According to r2SCAN+rVV10 on rescaled PBEsol geometries, the solute Cu on the (0001) surface of Ru [P63/mmc] (unreconstructed, with the A step (close-packed, with a square microfacet), on the vicinal (01-19) surface with terraces 10.5 Å wide on average, between A and B steps in turn, one Cu per 8.1 Å of step) (remark: not checked against measurements) has a binding energy to the step (from its best terrace site to its best step site, positive if it gathers at steps) of 0.37 eV, a change in the step energy per length (on moving the Cu from the terrace to the step) of -46 meV/Å, a log10 of the ratio of its best step site's occupancy to its best terrace site's (dilute Boltzmann estimate at 25 °C) of 6.3, a log10 of the ratio of its best step site's occupancy to its best terrace site's (dilute Boltzmann estimate at 200 °C) of 4.0 and a log10 of the ratio of its best step site's occupancy to its best terrace site's (dilute Boltzmann estimate at 400 °C) of 2.8.

At the PBEsol level, the solute Mn on the (111) surface of cubic Cu [Fm-3m, No. 225] (unreconstructed vicinal (557), step type: A (close-packed, square microfacet), terrace width: 12.4 Å, coverage: 1 Mn/7.6 Å of step) (remark: not checked against measurements; the binding is too near zero to tell its sign) shows a binding energy to the step (from its best terrace site to its best step site, positive if it gathers at steps) of 0.03 eV, a change in the step energy per length (on moving the Mn from the terrace to the step) of -4 meV/Å, a log10 of the ratio of its best step site's occupancy to its best terrace site's (dilute Boltzmann estimate at 25 °C) of 0.6, a log10 of the ratio of its best step site's occupancy to its best terrace site's (dilute Boltzmann estimate at 200 °C) of 0.4 and a log10 of the ratio of its best step site's occupancy to its best terrace site's (dilute Boltzmann estimate at 400 °C) of 0.3.